DFT results

ωB97M-V/C-PCM//B3LYP-D4 predicts that F⁻-induced Si–O bond scission in the SiO2 model cluster Si(OH)F2-OSi(OH)3 in water (3 additional explicit water molecules, 1 M etchant, associative mechanism) (remark: this method missed its lab check) has an overall free-energy barrier ΔG‡ (25 °C, largest climb from the reactants or any earlier minimum) of 77.4 kJ mol⁻¹ and a per-bond log10 TST rate (rate in s⁻¹) for 1 M etchant at T = 25 °C of -0.8. rev-vdW-DF2//r2SCAN+rVV10 predicts that F2 adsorbed on Si(100)-(2×1), with one Cl on each dimer atom (coverage 0.85 per nm², reacted: split into 2 × F (on Si), 1 F-F bond opened) (remark: not checked against measurements; other products may be lower) has a reactive adsorption energy relative to the gas-phase molecule (negative = exothermic) of -6.52 eV. ωB97X-D3(BJ) predicts that a reaction intermediate of CoCl2 + Al(CH3)3 → Co(CH3)Cl + Al(CH3)2Cl (ligand exchange, gas phase) (quartet, with both the old and the new bonds) has a summed atomic spin populations Σρ_spin of the reactant 1 fragment of 2.82. r2SCAN meta-GGA gives interstitial H in 4H-SiC (P63mc) (4H polytype, charge +1, atom: C with 1 H at 1.11 Å and 4 Si at 1.94 to 2.01 Å, 1.1 Å from the defect) a net Bader charge on C in the ground state of -2.26 e and a shift in the QTAIM atomic charge of C from its value in the defect-free crystal of 0.47 e. r2SCAN meta-GGA predicts that N_i in an a-Al2O3 stack between TiN(001) electrodes with 5.2 O/nm² in excess (distance to the outermost electrode plane 1.0 Å, interface 1, sheet density 8.6×10¹³ cm⁻²) (remark: one site in one model; includes another atom's leaving its site; not checked against measurements) has a formation energy at the metal gate Fermi level, chemical potential from N2 molecules of 1.45 eV. PBE0-D3(BJ)/SMD//B3LYP-D4 gives the reaction Ge(GeH3)(OH)2-GeH3 + H2O (Ge-Ge cleavage, aqueous, Ge cluster model) (3 additional explicit water molecules, pure water, associative mechanism) (remark: this method missed its lab check; ωB97M-V's barriers for Ge and SiGe are far above those from measured etch rates) an overall free-energy barrier ΔG‡ (25 °C, largest climb from the reactants or any earlier minimum) of 129.7 kJ mol⁻¹ and a per-bond log10 TST rate (rate in s⁻¹) in water alone at T = 25 °C of -9.9. RPBE ΔSCF on r2SCAN+rVV10 geometries predicts that an I atom (bonded to 3 Cu of the surface; one of 4 alike) of reacted GeI4 (split into GeI (on Cu) and 3 × I (on Cu)) on clean Cu(111) surface (1.14 nm⁻² coverage) (remark: not checked against measurements; other products may be lower) has an I 3d5/2 binding energy shift relative to I bonded to Ge in gas-phase GeI4 (work function of the adsorbate-free surface added) of -2.32 eV. PBE0-D3(BJ)//ωB97X-D3(BJ) gives the gas-phase dissociative ionization e⁻ + Hf(NMe2)2(OH)2 → Hf(NMe2)(OH)2⁺ + NMe2 + 2 e⁻ (remark: not checked against measurements) a thermochemical reaction threshold ΔE(0 K) of 9.77 eV. transition-state theory on r2SCAN+rVV10 predicts that bis(ethylcyclopentadienyl)ruthenium adsorbed on a full inhibitor layer of aniline (bound by aniline + OH* → C6H6N* + H2O; 3.6 per nm²), less one molecule per cell, on Co native oxide surface model: wurtzite CoO(0001), 5.7 OH/nm², all bridging (cell footprint 1.40 nm², gas pressure set to 10 Pa) (remark: not checked against measurements; the reference layer relaxed to a lower form; with estimated vibrations) has a log10(θ) at adsorption-desorption equilibrium for the intact molecule, 250 °C, reactions ignored of -4.7. LAK on r2SCAN geometries gives a Ga atom (neighbours O at 1.83, 1.88 and 1.96 Å; H at 1.52 Å; nearest metal In at 3.08 Å; 1.52 Å from the defect) at an O vacancy holding two H (charge 0; as two H on metals; the missing O was bonded to 2 In and 1 Ga; nearest metals Ga at 1.8 Å, In at 2.3 Å, Zn at 2.8 Å, In at 2.9 Å and Zn at 3.5 Å) in InGaZnO4 (amorphous, quench rate = 270 K/ps) (remark: such values missed their lab check; a learned potential made the glass; includes a lasting rearrangement of the glass) a ⁷¹Ga C_Q of -40.2 MHz and an electric-field-gradient (EFG) asymmetry η of 0.66. ωB97M-V//ωB97X-D3(BJ) predicts that H loss from CH2FCF2⁺ to give C2HF3⁺ in the gas phase (parent molecule: 1,1,2-trifluoroethyl radical) (remark: not checked against measurements) has an energy change on dissociation at 0 K of 3.43 eV. r2SCAN meta-GGA predicts that Si on Ga's site next to interstitial H in β-Ga2O3 (C2/m) (charge 0, at a 4-fold site of Ga, C1 symmetry, atom: the defect's Si, with 1 H and 4 O as neighbours) has an Einstein wavenumber ν̃_E in the stiffest direction with the remaining atoms held fixed of 590 cm⁻¹, an Einstein wavenumber along the intermediate principal axis (all other atoms fixed) of 566 cm⁻¹ and an Einstein wavenumber along the softest principal axis (all other atoms fixed) of 536 cm⁻¹. ωB97M-V//ωB97X-D3(BJ) gives the gas-phase dissociation Ru(acac)2(CO)2 → Ru(acac)2(CO) + CO (acac: acetylacetonato) (remark: not checked against measurements) a BDE at 0 K of 1.60 eV. ωB97M-V//ωB97X-D3(BJ) predicts that MoHF → MoF + H (gas phase) (remark: not checked against measurements) has a BDE at 0 K of 2.59 eV. optB88-vdW//rev-vdW-DF2 gives *AlHI2 → *AlHI + *I on the Al/Ir-terminated IrAl(110) facet (remark: this method puts whole depositions too far uphill; a bond is so stretched that an adsorbate may be little more than its pieces) a reaction energy relative to isolated adsorbed species, without coadsorbate interactions of -0.34 eV. LAK + defect scattering theory predicts that a Zn atom occupying a Mo lattice site (Zn_{Mo}) in molybdenum disilicide (I4/mmm) (remark: not checked against measurements; only the initial slope, as a whole at.% may add far less; may not be converged with the cell's size) has a Δρ0,avg/c in the dilute limit of 160 μΩ cm per at.%. PBE0-D3(BJ) predicts that gaseous AlCl2(acac) (acac: acetylacetonato) has a molecular dipole moment of 7.28 D, a HOMO eigenvalue of -7.92 eV, a calculated frontier orbital energy gap of 5.43 eV, a vibrational zero-point energy of 308.6 kJ mol⁻¹, a standard entropy S° at 298 K of 447 J/(mol K) and a calculated harmonic wavenumber of the strongest IR absorption band of 1593 cm⁻¹. HSE06 hybrid DFT gives a Rh atom occupying a Zr lattice site (Rh_{Zr}) in monoclinic zirconia (P2_1/c) (M_tot = 1 μ_B at q = -4, M_tot = 0 μ_B at q = -5, metastable state at q = -4) (remark: one charge is never the lowest (negative U); it has rearranged away from the named sites; such values missed their lab check) a relaxation energy in charge state -4, from the equilibrium geometry of charge state -5 of 1.01 eV and a relaxation energy in charge state -5, from the equilibrium geometry of charge state -4 of 1.75 eV. G₀W₀@r2SCAN + r2SCAN relaxation energies predicts that a Se atom occupying an O lattice site (Se_{O}) in low quartz (silica) (remark: a charge may not be stable; an unsure finite-size correction; the carriers may be the host's own; the host's gap may be too narrow; not converged with the cell's size; not checked against measurements) has a double donor level (+1/+2) above Ev of 1.02 eV. HSE06 hybrid DFT gives V_O defect in the interface region of a-SiO2 on a-InGaZnO4 (0.7 Å into the amorphous InGaZnO4 from interface 2, total charge +2, reaction: H in the O vacancy + H on a nearby anion → the vacancy + H2) (remark: one path at one site in one model; may include a change elsewhere in the stack; not checked against measurements) an activation barrier in the forward direction of 1.72 eV, a reverse activation energy of 0.58 eV and a ΔE_rxn of 1.14 eV. transition-state theory on optB88-vdW//r2SCAN+rVV10 gives the reaction O-H* + HfCp(NMe2)3 → O-Hf(C5H5)(NMe2)2* + HNMe2 (HfCp(NMe2)3 = (cyclopentadienyl)tris(dimethylamido)hafnium) at a full inhibitor layer of butyl(dimethylamino)dimethylsilane (bound by SiMe2(nBu)(NMe2) + H* → SiC6H15* + C2H7N; 2.5 per nm²) on amorphous HfO2 with 6.7 OH per nm² (1.19 nm² cell, gas at 10 Pa) (remark: not checked against measurements; from a constrained structure, not a true saddle; one patch of a glass that a learned potential made; the final products' energy is unknown; with estimated vibrations) a log10 of the net turnover frequency in s⁻¹ at 150 °C, neglecting competing reactions of -71.7, a log10 of the net turnover frequency in s⁻¹ at 250 °C, neglecting competing reactions of -59.4 and a log10 of the net turnover frequency in s⁻¹ at 350 °C, neglecting competing reactions of -51.0. PW6B95-D3(BJ)//ωB97X-D3(BJ) predicts that the gas-phase reaction HfCp2Cl2 + cyclo[NHSiH2NHSiH2] → Hf(NHSiH2NHSiH2Cl)Cp2Cl (second reactant: a molecular model of a silazane ring of two Si; surface modeled: silicon nitride) (remark: not checked against measurements; a structure keeps a stray imaginary mode) has a ΔH_rxn at 298 K of -60.7 kJ mol⁻¹. r2SCAN+rVV10//rev-vdW-DF2 predicts that the sublimation Y2(C2H12B2N)6(s) → Y2(C2H12B2N)6(g) (C2H12B2N has SMILES [BH3-][N+]([BH3-])(C)C) (molecular crystal, space group Pna21, 4 formula units per primitive cell) (remark: the same calculation in rev-vdW-DF2 missed its lab check on differences between like compounds) has a magnitude of the static lattice energy (vibrations neglected) of 196.5 kJ mol⁻¹ and a sublimation enthalpy at 298 K from the static energy with a −2RT correction of 191.5 kJ mol⁻¹. r2SCAN with HSE06 band edges predicts that Si on F's site in alpha-AlF3 (R-3c) (in the growth that favours it most, with chemical potentials relative to the elements of 0 eV for Si and -5.17 eV for F) (remark: an unsure finite-size correction; not checked against measurements) has a defect formation energy of the +3 charge state for EF at the valence band edge of -10.55 eV, a defect formation energy of the +2 charge state for EF at the valence band edge of -5.87 eV and a defect formation energy of the -3 charge state for EF at the valence band edge of 34.22 eV.